DFT results

Compound	Symmetry	Case	Theory	Result
Sc2HfPd3Ge3	Amm2	(110) surface, 7.3 Å film	r2SCAN+SOC	work function φ 4.3 eV
ordered Hf0.25Zr0.75S2	P2/m, no. 10	atomically thin sheet, 2 monolayers	HSE03	theoretical lowest direct bandgap 1.783 eV; m_h* (harmonic average over directions) 0.276 mₑ
BaMgCu2	P63/mmc, no. 194	-	DFT (PBEsol)	N(E) within ~0.4 eV of E_F 0.512 states/eV per atom
CaAgCuSi2	-	(100)-oriented film, ca. 8 Å thick, outermost silver exchanged for cadmium	HSE06 hybrid DFT	N(E) within ~0.2 eV of E_F 0.262 states/eV per atom